* Hf2Se3S in No. 8, 2D slab, 2 ML: PBE+D3(BJ) CBM depth below vacuum 5.1 eV
* (110)-oriented CuAg2Co surface in No. 99, film 5.8 angstroms in thickness: PBEsol average nearest-neighbor distance ⟨d_NN⟩ 2.506 Å, height difference between the highest and lowest nuclei in the film 4.213 Å, shortest interatomic distance d_min 2.350 Å
* IrCo in No. 12: LDA magnetic moment per atom 0.8 μB/atom
* Co in Fm-3m, neutral C interstitial, 27-atom cell: PBEsol DOS near E_F (about ±0.4 eV) 1.119 states/eV per atom, spin polarization P close to the Fermi level -52.91 %, highest spin moment of any atom 1.685 μB